atomic boron incorporated interstitially just below the Al-terminated (001) facet of θ-CuAl2, B: 1.4 at./nm², strongest-binding site ≤ 2.15 Å deep / rev-vdW-DF2 / B vib. freq. (fixed host, min. of 3 modes): 412 cm^-1 / middle of the three vibrational frequencies of B (host atoms fixed): 433 cm^-1 / frequency ν of the stiffest of the three localized B modes with the host held fixed: 558 cm^-1
Al/Rh-terminated RhAl(110) with adsorbed CH3F / detailed balance with unit sticking on r²SCAN+rVV10//rev-vdW-DF2 (remark: the same calculation in rev-vdW-DF2 missed its lab check on binding energies) / log10 of the rate constant for desorption in s⁻¹ at 200 °C: 11.8 / log10 of the rate constant for desorption in s⁻¹ at 300 °C: 12.1 / log10 of the rate constant for desorption in s⁻¹ at 400 °C: 12.4
cubic diamond (carbon), Ce at a substitutional site (Ce_C), charge-neutral / r²SCAN + T-matrix (remark: not checked against measurements) / resonance frequency for phonon scattering: 3.9 THz
interstitial H in a stack of amorphous HfO2 and amorphous SiO2 between TiN(001) electrodes with 1.7 more O per nm², 3.2 Å inside the electrode from interface 1 (with the amorphous HfO2), 8.6×10¹³ per cm² / LAK (remark: one site in one model) / Bader effective charge of the H atom (negative = electrons gained): -0.42 e
amorphous In-Hf-O (In:Hf = 5:1) / r2SCAN (remark: a learned potential made the glass; not checked against measurements) / fraction of 2-fold coordinated O atoms: 0 % / fraction of 3-fold coordinated O atoms: 34 % / fraction of 4-fold coordinated O atoms: 65 % / fraction of 5-fold coordinated O atoms: 1 %
rock-salt magnesium oxide, Ni substitutional on Mg (Ni_Mg), neutral charge state, spin magnetic moment 2 μ_B / HSE06 (partly with r²SCAN force constants) + T-matrix (remark: not checked against measurements; leaves out scattering by the defect's spin or reorientation) / resonance frequency for phonon scattering: 6.0 THz
Si2N2O (Cmc21), N on O's site next to interstitial H, charge -1, spin 1/2, about Cs symmetry, nucleus: Si with 1 O at 1.63 Å and 3 N at 1.71 to 1.73 Å, 3.02 Å from the atom with the most spin, mean of 2 alike / PBEsol on HSE06 geometries (remark: this charge is never the stable one) / net unpaired spin inside the atomic Voronoi polyhedron: 0.017 electrons
Ru(0001)-(2×2) with 0.25 ML of O in hcp sites, surface O atom (bonded to 3 Ru, and to Si of the adsorbate; 0.4 Å above the adsorbate-free surface's top heavy atom) beside the adsorbed product of the step SiMe3(NMe2) → SiMe3* + NMe2*, coverage 0.99 × 10¹⁴ cm⁻² / r²SCAN+rVV10 (remark: the product may have lower forms) / shortest O–Ru bond length: 2.15 Å / maximum O–Ru bond length: 2.20 Å / r(O_surf–Si_ads): 1.68 Å
attack of aqueous HCl that severs the Zn–O bond of Zn(OH)(H2O)2–OSn(OH)3 (a molecular model of indium, gallium, zinc or tin oxides such as IGZO or ITO), 3 additional explicit water molecules, 1 M preassociated etchant, incoming ligand binds to the metal first / ωB97M-V/C-PCM//B3LYP-D4 (remark: this method missed its lab check; includes the metal's uptake of water; the metal may hold too few waters; forms with a further bridge, which can be much lower, were left out) / Gibbs free energy of the reactant complex relative to the separated reactants at 25 °C: -143.3 kJ/mol / ΔG_TS1 relative to the sum of the isolated reactants (Zn–Cl bond making, T = 25 °C): -129.6 kJ/mol / relative free energy of the pre-cleavage intermediate carrying a new non-aqua ligand on the metal (25 °C, sum of isolated reactants set to zero): -165.2 kJ/mol / free energy of the second transition state (Zn–O bond breaking) relative to the isolated reactants at 25 °C: -141.7 kJ/mol / G(product complex) − G(separated reactants) at 25 °C: -154.7 kJ/mol
hydrogenated amorphous carbon (a-C:H) with 36% H (modelled as C96H54), one CO molecule, at one cell's lowest site, centred 2.9 Å from the nearest atom of the undisturbed glass, closest contact C to H 2.68 Å, at rest / r²SCAN+rVV10 (remark: the glass is a bond-switching model; for the intact gas, which may also react with the glass) / net molecular charge (Bader): -0.02 e / length of the intramolecular bond (r_intra): 1.138 Å / greatest distance moved by any atom of the glass: 0.02 Å / strain energy of the glass network: 0.00 eV
SiBr2Cl adsorbate on the silicon-terminated (111) face of TiSi2 in the C54 structure / rev-vdW-DF2 / net Bader charge of the adsorbate: -0.53 e / Δφ on adsorption at 1.36 nm² per adsorbate: 0.60 eV / wavenumber of the stiffest harmonic adsorbate mode: 449 cm^-1
F_i at the Σ5(310)[001] STGB in L1_2 Al3Sc, 1.89 solutes per nm² of boundary / r²SCAN + Landauer transport (remark: this method missed its lab check on pure metals' clean boundaries; may not be converged) / additional specific resistance due to the solute: 0.13 fΩ m² / specific resistance (resistance × area): 1.92 fΩ m² / mean electron reflectance: 52.6 % / Landauer conductance per unit cross-sectional area: 0.2740 ×10¹⁵ S/m²
In-Ga-Zn oxide (amorphous, 1:1:4 metal atomic ratio), Zn atom (bonded to 4 O; 2.47 Å from the defect) at interstitial H (charge +1; as a hydroxyl; nearest metals Ga at 2.5 Å, Zn at 2.5 Å, Zn at 2.5 Å, Zn at 2.6 Å and Zn at 2.9 Å) / r2SCAN (remark: not checked against measurements; a learned potential made the glass; without the cell's charged background, about 0.2 eV higher per unit of positive charge; with the core hole its sign may differ) / initial-state contribution to the Zn 1s binding energy shift from the average over Zn atoms in the defect-free film: 0.18 eV / initial-state Zn 1s core-level binding energy shift relative to the same atom in the defect-free structure: 0.53 eV
pseudomorphic Ag on Re(0001), 1 monolayer / r²SCAN+rVV10 / work function: 4.80 eV / shortest adlayer–Re(substrate) interatomic distance, first adlayer: 2.94 Å / mean Bader charge per first-layer atom: -0.07 e / size of the outermost atomic layer's Hirshfeld spin moment, per atom: 0.00 Bohr magnetons / ε_d − E_F (top layer): -4.51 eV
amorphous gallium zinc oxide (Ga:Zn = 1:2 in atomic ratio) with interstitial hydrogen, S3 (156-atom structural model) / HSE06 (relaxed in HSE06) + transition-state theory with r²SCAN prefactors (remark: a learned potential made the glass; the activation energy is too high, to judge by measurements) / log10 of the defect diffusion coefficient in cm²/s for charge state +1 at 100 °C: -18.8 / log10 of the defect diffusion coefficient in cm²/s for charge state +1 at 200 °C: -14.8 / log10 of the defect diffusion coefficient in cm²/s for charge state +1 at 300 °C: -12.3 / log10 of the defect diffusion coefficient in cm²/s for charge state +1 at 400 °C: -10.6
amorphous InGaZnO4, O atom (bonded to 3 In and 1 Zn; 3.42 Å from the defect) at an O vacancy (charge 0; the missing O was bonded to 1 Ga and 3 Zn; nearest metals Zn at 1.7 Å, Zn at 1.8 Å, Ga at 1.8 Å, Zn at 2.6 Å and In at 3.4 Å) / r2SCAN (remark: not checked against measurements; a learned potential made the glass; with the core hole its sign may differ) / initial-state contribution to the O 1s binding energy shift from the average over O atoms in the defect-free film: -0.01 eV / initial-state O 1s core-level binding energy shift relative to the same atom in the defect-free structure: -0.04 eV